We ran PET-OMat-S (machine-learned potential) on MgIn2SnN4 (space group I-42m) (on the lattice of MgIn2GeN4) and found that its elastic stiffness coefficient c44 is 88.12 GPa, its νH is 0.351, its aggregate compressional wave velocity VP is 6.190 km/s, its transverse elastic wave velocity in the polycrystal is 2.965 km/s and its ΘD (elastic) is 411.7 K.

When CaPdPO6 (space group P312) (on the lattice of BaPdPO6) is calculated with GGA-PBEsol, the elastic stiffness coefficient c44 is 5.39 GPa and the νH is 0.293.

We ran MACE-MPA-0 (machine-learned potential) on BiAuO₂ (space group P6₃/mmc) and found that its elastic stiffness coefficient c44 is 12.42 GPa and its νH is 0.389.

We ran LDA on In₃CuP₂Te₂ (space group P4̄m2) and found that its elastic stiffness coefficient c44 is 34.53 GPa, its νH is 0.319, its aggregate compressional wave velocity VP is 4.197 km/s, its transverse elastic wave velocity in the polycrystal is 2.163 km/s and its ΘD (elastic) is 240.4 K.

When GaIr₂W (space group P4/mmm) is calculated with MACE-MPA-0 (machine-learned potential), the elastic stiffness coefficient c44 is 115.6 GPa, the νH is 0.319, the aggregate compressional wave velocity VP is 4.936 km/s, the transverse elastic wave velocity in the polycrystal is 2.546 km/s and the ΘD (elastic) is 347.1 K.

When 4H-germanium (space group P6₃/mmc) is calculated with Tersoff (force field), the elastic stiffness coefficient c44 is 53.64 GPa, the νH is 0.195, the Vickers hardness (empirical model) is 8.769 GPa, the aggregate compressional wave velocity VP is 5.362 km/s, the transverse elastic wave velocity in the polycrystal is 3.301 km/s and the ΘD (elastic) is 383.4 K. When Ge (Fd-3m) is measured, the longitudinal speed of sound is 5.41 km/s and the Debye temperature is 374 K. When Ge (cubic, Fd-3m) is measured, the Poisson's ratio is 0.278 and the transverse speed of sound is 3.2 km/s. When Ge (diamond, Fd-3m) is measured, the Vickers hardness is 7.65 GPa.

When HoTeH (space group P-6m2) is calculated with PET-OMat-S (machine-learned potential) (remark: not the ground state), the elastic stiffness coefficient c44 is 62.36 GPa, the νH is 0.212, the aggregate compressional wave velocity VP is 4.035 km/s, the transverse elastic wave velocity in the polycrystal is 2.439 km/s and the ΘD (elastic) is 299.6 K.

When Al₄Ni₂CuIr (space group R3̄m) is calculated with PET-OMat-S (machine-learned potential), the elastic stiffness coefficient c44 is 58.54 GPa, the νH is 0.314, the aggregate compressional wave velocity VP is 5.691 km/s, the transverse elastic wave velocity in the polycrystal is 2.962 km/s and the ΘD (elastic) is 421.7 K.

We ran GGA-PBEsol on Rh₅Y₂P₂ (space group P4/mmm) and found that its elastic stiffness coefficient c44 is 100.2 GPa, its νH is 0.277, its aggregate compressional wave velocity VP is 5.692 km/s, its transverse elastic wave velocity in the polycrystal is 3.163 km/s and its ΘD (elastic) is 419.0 K.

When Pt2Ag3 (space group I4/mmm) is calculated with EAM (force field), the elastic stiffness coefficient c44 is 57.32 GPa, the νH is 0.357, the aggregate compressional wave velocity VP is 3.750 km/s, the transverse elastic wave velocity in the polycrystal is 1.769 km/s and the ΘD (elastic) is 236.8 K.

We ran MACE-MPA-0 (machine-learned potential) on Pt3Ni3GeSi2 (space group I-4m2) and found that its elastic stiffness coefficient c44 is 45.72 GPa, its νH is 0.392, its aggregate compressional wave velocity VP is 4.407 km/s, its transverse elastic wave velocity in the polycrystal is 1.858 km/s and its ΘD (elastic) is 255.7 K.

We ran PET-OMat-S (machine-learned potential) on PtNiCo₈ (space group P3m1) and found that its elastic stiffness coefficient c44 is 77.82 GPa, its νH is 0.271, its aggregate compressional wave velocity VP is 5.379 km/s, its transverse elastic wave velocity in the polycrystal is 3.016 km/s and its ΘD (elastic) is 442.7 K.

We ran PET-OMat-S (machine-learned potential) on chalcopyrite lithium thioindate and found that its elastic stiffness coefficient c44 is 25.92 GPa, its νH is 0.296, its aggregate compressional wave velocity VP is 4.263 km/s, its transverse elastic wave velocity in the polycrystal is 2.294 km/s and its ΘD (elastic) is 266.8 K.

When 4H-silicon carbide is calculated with PET-OMat-S (machine-learned potential), the elastic stiffness coefficient c44 is 156.1 GPa, the νH is 0.162, the Vickers hardness (empirical model) is 27.94 GPa, the aggregate compressional wave velocity VP is 12.02 km/s, the transverse elastic wave velocity in the polycrystal is 7.636 km/s and the ΘD (elastic) is 1142 K. Experimentally, it has a C44 of 169 GPa (hexagonal (4H, 6H), single crystal, one value given for both 4H and 6H), a Poisson's ratio of 0.14 (4H, single crystal, 298 K), a Knoop hardness of 24.47 GPa (4-layer polytype, ceramic, 300 g load, mixed 4H/6H, powder with 0.22 wt% O), a longitudinal speed of sound of 13.5 km/s (4H) and a Debye temperature of 1297 K (4H). Experimentally, SiC (phase not stated) has a transverse speed of sound of 7.8 km/s (ceramic, armour-grade tile, density 3.154 g/cm3, ultrasonic).

We ran PET-OMat-S (machine-learned potential) on GaCuMn₂N (space group P4/mmm) (remark: not the ground state) and found that its elastic stiffness coefficient c44 is 50.96 GPa, its νH is 0.306, its aggregate compressional wave velocity VP is 5.581 km/s, its transverse elastic wave velocity in the polycrystal is 2.948 km/s and its ΘD (elastic) is 436.4 K.

When MnPb₂NSb (space group P4/mmm) is calculated with PET-OMat-S (machine-learned potential) (remark: not the ground state), the elastic stiffness coefficient c44 is 16.43 GPa, the νH is 0.331, the aggregate compressional wave velocity VP is 3.070 km/s, the transverse elastic wave velocity in the polycrystal is 1.544 km/s and the ΘD (elastic) is 179.9 K.

We ran GAM on GaRu₂Ti (space group Fm3̄m) (keeping the TiCo₂Ga lattice) and found that its elastic stiffness coefficient c44 is 188.1 GPa, its νH is 0.312, its aggregate compressional wave velocity VP is 7.249 km/s, its transverse elastic wave velocity in the polycrystal is 3.787 km/s and its ΘD (elastic) is 544.5 K.

When CdPb₃Se₄ (space group I4/mmm) is calculated with GFN1-xTB (tight binding), the elastic stiffness coefficient c44 is 13.85 GPa, the νH is 0.333, the aggregate compressional wave velocity VP is 3.735 km/s, the transverse elastic wave velocity in the polycrystal is 1.868 km/s and the ΘD (elastic) is 211.1 K.

We ran PET-OMAD-S (machine-learned potential) on BeHgZn2Se4 (space group R3m) and found that its elastic stiffness coefficient c44 is 18.08 GPa, its νH is 0.335, its aggregate compressional wave velocity VP is 3.841 km/s, its transverse elastic wave velocity in the polycrystal is 1.912 km/s and its ΘD (elastic) is 226.5 K.

When Ba₄P₂S (space group Fd3̄m) is calculated with GGA-PBEsol, the elastic stiffness coefficient c44 is 9.86 GPa and the νH is 0.412.

When Cu₃Pt₄ (space group R3) is calculated with PET-MAD-S 1.6 (machine-learned potential), the elastic stiffness coefficient c44 is 41.32 GPa, the νH is 0.388, the aggregate compressional wave velocity VP is 3.941 km/s, the transverse elastic wave velocity in the polycrystal is 1.686 km/s and the ΘD (elastic) is 235.8 K.

We ran SevenNet-0+D3(BJ) (machine-learned potential) on neptunium triiodide (space group P6₃/m) and found that its elastic stiffness coefficient c44 is 24.27 GPa, its νH is 0.261, its aggregate compressional wave velocity VP is 2.517 km/s, its transverse elastic wave velocity in the polycrystal is 1.432 km/s and its ΘD (elastic) is 143.9 K.

When SnRb₂Br₂I₂ (space group I4/mmm) is calculated with PET-OMAD-S (machine-learned potential), the elastic stiffness coefficient c44 is 1.85 GPa, the νH is 0.335, the aggregate compressional wave velocity VP is 2.267 km/s, the transverse elastic wave velocity in the polycrystal is 1.130 km/s and the ΘD (elastic) is 108.0 K.

We ran EAM (force field) on Ti4Ag3 (space group I4/mmm) and found that its elastic stiffness coefficient c44 is 47.94 GPa, its νH is 0.357, its aggregate compressional wave velocity VP is 4.453 km/s, its transverse elastic wave velocity in the polycrystal is 2.097 km/s and its ΘD (elastic) is 269.2 K.